DFT results

pair of neutral Kr and Zr atoms in vacuum, lowest electronic state located, positive if the negative end points away from Zr / scalar-relativistic r2SCAN / electric dipole moment at an internuclear distance of 0.7 Å: -2.70 D / electric dipole moment at an internuclear distance of 0.8 Å: -2.90 D / electric dipole moment at an internuclear distance of 0.9 Å: -2.61 D / electric dipole moment at an internuclear distance of 1 Å: -1.50 D / electric dipole moment at an internuclear distance of 1.1 Å: -0.74 D / electric dipole moment at an internuclear distance of 1.2 Å: -0.79 D
methylated a-SiO₂ representing SiOCH, with surface densities of 2.8 nm⁻² for Si-CH₃ and 1.4 nm⁻² for OH, Co(CO)3(NO) adsorbed, 1.45 nm² supercell, gas pressure 10 Pa / transition-state theory on HSE06-D3(BJ)//r2SCAN+rVV10 (remark: not checked against measurements; its electronic state is in doubt; one patch of a glass that a learned potential made; the slab may have a lower form) / lg θ_eq for molecular adsorption at 250 °C, with no reactions considered: -8.2
gas-phase reaction ZrF4(PMe3) → ZrF4 + PMe3 / ωB97M-V//PBE0-D3(BJ) (remark: not checked against measurements) / bond strength as the dissociation enthalpy at T = 298 K: 78.0 kJ mol⁻¹ / ΔG (298 K, 1 bar): 36 kJ mol⁻¹ / ΔG (500 K, 1 bar): 4 kJ mol⁻¹ / ΔG (700 K, 1 bar): -28 kJ mol⁻¹
HfN (Fm-3m), Al migration by the vacancy mechanism, on N's site, paired with a vacancy of N / r2SCAN meta-GGA (remark: not checked against measurements) / E_b(solute–vacancy), with E_b > 0 for attraction: 0.27 eV
amorphous InGaZnO₄ (a-InGaZnO₄), O atom (bonded to 2 Ga and 1 Zn; 3.03 Å from the defect) at an O vacancy holding one H (charge -1; as H on metal; the missing O was bonded to 1 Ga and 2 Zn; nearest metals Ga at 1.8 Å, Zn at 2.1 Å, In at 2.5 Å, Zn at 3.0 Å and Zn at 3.4 Å) / LAK on r2SCAN geometries (remark: such values missed their lab check; a learned potential made the glass; metals trap two of the electrons, and in HSE06 such forms are almost never as stable as charge +1; includes a lasting rearrangement of the glass) / C_Q(¹⁷O): 4.97 MHz
the gas-phase reaction Al(CH3)3 + SiH(OSiH3)3 → Al(Si(OSiH3)3)(CH3)2 + CH4, second reactant: a molecular model of a hydride; surface modeled: silica / ωB97M-V//ωB97X-D3(BJ) (remark: not checked against measurements; the new group bends back onto the metal, which a surface may not allow) / reaction enthalpy ΔH_r (298 K): 13.7 kJ mol⁻¹ / reaction Gibbs energy Δ_rG at 100 °C and 1 bar: 24.9 kJ mol⁻¹ / reaction Gibbs energy Δ_rG at 200 °C and 1 bar: 27.9 kJ mol⁻¹ / reaction Gibbs energy Δ_rG at 300 °C and 1 bar: 30.9 kJ mol⁻¹ / reaction Gibbs energy Δ_rG at 400 °C and 1 bar: 33.9 kJ mol⁻¹
amorphous MoO₃ slab with a surface OH density of 4.1 per nm², modeling the native oxide on molybdenum, reaction C6H6N* + H* → aniline at a full inhibitor layer of aniline (bound by aniline + OH* → C6H6N* + H2O; 2.7 per nm²), 1.46 nm² surface unit cell / transition-state theory on r2SCAN+rVV10 (remark: this method missed its lab check on layers' densities and losses; a structure isn't fully relaxed; from a constrained structure, not a true saddle; one patch of a glass that a learned potential made; the loss may only thin the layer; with estimated vibrations) / log10 of the site-normalized net reaction rate in s⁻¹ at 150 °C, with competing channels neglected: 5.3 / log10 of the site-normalized net reaction rate in s⁻¹ at 250 °C, with competing channels neglected: 6.9 / log10 of the site-normalized net reaction rate in s⁻¹ at 350 °C, with competing channels neglected: 8.0 / log10 of the site-normalized net reaction rate in s⁻¹ at 450 °C, with competing channels neglected: 8.7
beta-Ga₂O₃, vanadium substitutional on gallium, Ga site (4 × O, 1.84–1.87 Å), q = +2 / r2SCAN meta-GGA (remark: such values missed their lab check, which had only other elements) / initial-state contribution to the Ga 2p XPS binding-energy shift from the pristine crystal, averaged over 2 atoms 3.1 Å from the defect centre: 1.00 eV / initial-state Ga 2p core-level binding-energy shift relative to the perfect crystal (single atom 3.4 Å from the defect center, lower value of the 2 inequivalent sites at that distance): 0.70 eV / mean Ga 2p BE shift vs. defect-free bulk in the initial-state approximation (2 atoms 3.4 Å from the defect centre, higher-valued of 2 groups at this distance): 0.86 eV